Calculated properties

Task: estimate the DFT-HSE06 result for an O atom (bonded to 1 H at 1.01 Å, 2 Hf at 2.27 to 2.33 Å and 1 In at 2.36 Å; bonded to the added H; 0.5 Å into the amorphous HfO2 from the interface) at an O vacancy with added 2 H (charge +4; at the interface) in a stack of HfO<sub>2</sub> on In<sub>3</sub>GaZn<sub>2</sub>O<sub>8</sub> (both amorphous) (remark: one small model of the interface; includes a wider rearrangement of the stack; the passivant doesn't stay bonded at the defect).
Answer: intrinsic-atomic-orbital (IAO) charge of O (ground state) -0.79 e

Q: What does DFT-HSE06 give for an O atom (bonded to 1 H at 0.96 Å, 1 Si at 1.80 Å and 1 Zr at 2.25 Å; bonded to the added H; 0.8 Å into the amorphous SiO2 from the interface) at interstitial H (charge +1; 1.0 Å into the amorphous SiO2 from the interface) in a stack of o-Hf<sub>0.5</sub>Zr<sub>0.5</sub>O<sub>2</sub>(100)/a-SiO<sub>2</sub> heterostructure (remark: one small model of the interface; the alloy is an ordered stand-in)?
A: The intrinsic-atomic-orbital (IAO) charge of O (ground state) is -0.79 e.